Calculated properties

r2SCAN predicts that Ti$_{4}$NiC$_{2}$ in Cmcm has a mean imaginary part of the interband dielectric function from 800 to 2500 nm of 36.
r2SCAN predicts that La$_{2}$Pd$_{3}$ZnGe$_{4}$ in P$\bar{4}$m2 has a mean imaginary part of the interband dielectric function from 800 to 2500 nm of 26.
r²SCAN+rVV10 predicts that TiVS$_{4}$ in C2/m has a mean imaginary part of the interband dielectric function from 800 to 2500 nm of 14.
r2SCAN gives Ca$_{3}$Ga$_{3}$Si in C2/m a mean imaginary part of the interband dielectric function from 800 to 2500 nm of 25.
r²SCAN+rVV10 predicts that SrZrTe$_{4}$ in Cmcm has a mean imaginary part of the interband dielectric function from 800 to 2500 nm of 11.
r2SCAN predicts that Cr2CoRu in Pmmm has a mean imaginary part of the interband dielectric function from 800 to 2500 nm of 36.
r2SCAN gives HfMoGe in Pnma a mean imaginary part of the interband dielectric function from 800 to 2500 nm of 35.
r2SCAN gives Mg$_{2}$Pt$_{9}$Ge in P4/mmm a mean imaginary part of the interband dielectric function from 800 to 2500 nm of 34.
r2SCAN gives CaIr$_{4}$B$_{4}$ in P4$_{2}$/nmc a mean imaginary part of the interband dielectric function from 800 to 2500 nm of 24.
r2SCAN predicts that VNi$_{6}$Ga in P4/mmm has a mean imaginary part of the interband dielectric function from 800 to 2500 nm of 67.
r2SCAN predicts that Y2FeAlC in P4/mmm has a mean imaginary part of the interband dielectric function from 800 to 2500 nm of 19.
r2SCAN gives Zr$_{2}$MnFe in P4/mmm a mean imaginary part of the interband dielectric function from 800 to 2500 nm of 23.
r2SCAN gives FeCo$_{2}$Al$_{3}$ in P4/mmm a mean imaginary part of the interband dielectric function from 800 to 2500 nm of 28.
r2SCAN gives Nb$_{6}$InGa in R$\bar{3}$ a mean imaginary part of the interband dielectric function from 800 to 2500 nm of 50.
r2SCAN predicts that PdCu$_{5}$ in Amm2 has a mean imaginary part of the interband dielectric function from 800 to 2500 nm of 23.
r²SCAN+rVV10 gives KEuS$_{2}$ in R$\bar{3}$m a mean imaginary part of the interband dielectric function from 800 to 2500 nm of 2.4.
r2SCAN gives Ta$_{2}$C in Pnma a mean imaginary part of the interband dielectric function from 800 to 2500 nm of 34.
r2SCAN gives Mg$_{10}$Ag$_{3}$Ga$_{3}$ in P$\bar{6}$2m a mean imaginary part of the interband dielectric function from 800 to 2500 nm of 77.
r2SCAN gives Zr$_{2}$BiSb$_{2}$ in P4/mbm a mean imaginary part of the interband dielectric function from 800 to 2500 nm of 29.
r2SCAN gives Mn2CoAl3 in P4/mmm a mean imaginary part of the interband dielectric function from 800 to 2500 nm of 41.
r2SCAN gives La2Ni4SnSb3 in P-4m2 a mean imaginary part of the interband dielectric function from 800 to 2500 nm of 22.
r2SCAN gives Ag$_{2}$CuGaSe$_{4}$ in I$\bar{4}$ a mean imaginary part of the interband dielectric function from 800 to 2500 nm of 14.
r2SCAN predicts that MgNiAs in P4/nmm has a mean imaginary part of the interband dielectric function from 800 to 2500 nm of 18.
r2SCAN gives SrRh$_{2}$Sb$_{2}$ in I4/mmm a mean imaginary part of the interband dielectric function from 800 to 2500 nm of 21.